DFT results

1. Th2NAsO [Cm, #8]: HISS (remark: doubtful: it includes the strain energy of another functional's geometry) energy relative to the P3m1 ordering 0.715 meV/atom
2. Sc2SiO5 [Pnma]: HSE06 calculated direct band gap 6.173 eV, median of the energy distribution of optical transitions 10.76 eV
3. CrCu2 [Pnma, #62]: MACE-MPA-0 (machine-learned potential) (remark: not the ground state) formation energy 0.27 eV atom⁻¹
4. Pb7SSe4Te2 [R-3m], +1.6% uniaxial strain along [11-20]: r2SCAN hole conductivity effective mass (directional harmonic mean) 0.141 m0, strain energy 1.307 meV/atom, tension-positive uniaxial stress 0.879 GPa
5. CrAl [Fd-3m]: r²SCAN+rVV10 calculated electronic band gap 0.61 eV
6. BiSF [P63mc, #186], at the lattice parameters of BiSeF: DD-RSH-CAM calculated direct band gap 2.951 eV
7. C10H18Br2N4S2Sn [P-1, #2]: LDA calculated electronic band gap 3.37 eV
8. Mn2Fe5Pt3 [P2/m, #10]: PBEsol (remark: doubtful) average Pt-site bond length (12 nearest neighbors) 2.627 angstrom
9. Ca2TiSnO6 [Fm-3m, #225], at the lattice parameters of Pb2TiSnO6: HSEsol calculated direct band gap 4.620 eV
10. In3Ag2Co2Sb3 [P3m1], at 8 GPa: vdW-DF2 calculated electronic band gap 0.00 eV
11. CaZnIn [C2/m, #12]: LDA electronic DOS in a window of about ±0.2 eV centered on the Fermi energy 0.392 states/eV per atom
12. Ta2MnCuPt12 [I4/mmm, #139], -0.5% (001) biaxial strain: r2SCAN magnetic moment 0.30 μ_B/atom